Calculated properties

thermal ALD of Rh on Rh(100) from RhCp(CO)2, then H2O, doses: 10 Pa for 2 s then 100 Pa for 10 s, with 5 s purges by a mean-field microkinetic model on optB88-vdW//rev-vdW-DF2 (worse than guessing on published processes) (remark: this model missed its lab check; the precursor already loosens a ligand as it lands; the model has no sink for the precursor's carbon, so any that stays limits growth; saturation is unsure, as dense layers rebuild the surface) → lower limit of the ALD temperature window (scanned from 50 to 400 °C) 225 °C
thermal ALD of Ir on Ir(111) from Ir(C2H4)2Cp, then O2, then CH3OH, doses: 10 Pa for 2 s then 100 Pa for 10 s then 100 Pa for 10 s, with 5 s purges by a mean-field microkinetic model on r2SCAN+rVV10//rev-vdW-DF2 (worse than guessing on published processes) (remark: this model missed its lab check; the model has no sink for the precursor's carbon, so any that stays limits growth) → lower limit of the ALD temperature window (scanned from 50 to 400 °C) 300 °C